First-principles data

formula & case & method & remark & result \\
\hline
[Ru(H2O)6]³⁺ + C6H4N3⁻ ⇌ [Ru(C6H5N3)(OH)(H2O)4]²⁺ + H2O in water & ligand, in any protonation state: benzotriazole & ωB97M-V/SMD//B3LYP-D4 with no outer waters & this method missed its lab check; the method's mean absolute error on like measurements is 8.1 log units & log K for binding at 25 °C 25.4; ΔrG⦵(25 °C) -144.8 kJ mol⁻¹ \\
the aqueous equilibrium [Au(H2O)4]³⁺ + C2O4²⁻ ⇌ [Au(C2O4)(H2O)2]⁺ + 2 H2O & ligand, in any protonation state: oxalate & ωB97M-V/SMD//B3LYP-D4 with 12 explicit outer waters plus a DLPNO-CCSD(T) correction found without them & the same calculation in ωB97M-V/SMD missed its lab check; the method's mean absolute error on like measurements is 2.3 log units & log K for binding at 25 °C 19.9 \\
reaction [Cu(H2O)6]²⁺ + SO4²⁻ ⇌ [Cu(SO4)(H2O)5] + H2O in aqueous solution & ligand, in any protonation state: sulfate & LC-ωPBE-D3(BJ)/SMD//B3LYP-D4 with no outer waters & the same calculation in ωB97M-V/SMD missed its lab check; the method's mean absolute error on like measurements is 8.8 log units & log K for binding at 25 °C 12.1 \\
reaction [Ni(H2O)6]²⁺ + SO4²⁻ ⇌ [Ni(SO4)(H2O)5] + H2O in aqueous solution & ligand, in any protonation state: sulfate & ωB97M-V/SMD//B3LYP-D4 with 12 explicit outer waters & this method missed its lab check; the method's mean absolute error on like measurements is 1.8 log units & log K for binding at 25 °C 4.5; ΔrG⦵(25 °C) -25.6 kJ mol⁻¹ \\